First-principles data

1. [Ru(C2O4)(H2O)4] in aqueous solution, octahedral, singlet, ligand bound by 2 carboxyl O; ligand, in any protonation state: oxalate: B3LYP-D4/C-PCM with no outer waters highest harmonic frequency 3809 cm⁻¹
2. the gas-phase ligand exchange AlH(CH3)2 + AlCl3 → AlH(CH3)Cl + Al(CH3)Cl2: ωB97X-D3(BJ) reaction entropy ΔS_r (298 K, 1 bar) 14.1 J/(mol K), zero-point energy correction to the reaction enthalpy 1.7 kJ/mol
3. one N atom replacing one O atom in a-InGaZnO4 at a reduced density of 5.24 g/cm³, at an O site originally bonded to Ga at 1.82 Å, Ga at 1.89 Å, Zn at 2.03 Å: HISS (remark: a learned potential made the glass; not checked against measurements, and a related check on crystals missed; a single hole may be bound too weakly; one site in one model) charge-state transition level (0/+1) under the CBM 2.13 eV, charge-state transition level (-1/0) under the CBM 0.91 eV, charge-state transition level (0/+1) referenced to the VBM 1.09 eV, charge-state transition level (-1/0) referenced to the VBM 2.32 eV
4. monoclinic (P21/c) HfO2 with Ba on 3.12% of the cation sites and compensating vacancies on 1.56% of the O sites, clamped to the polar phase's (001) plane at -3% biaxial strain, in its own lowest orientation, one quasi-random Hf31BaO63 cell: DFT-LDA (remark: not checked against measurements) ΔE relative to the polar Pca2_1 film -24.0 meV per formula unit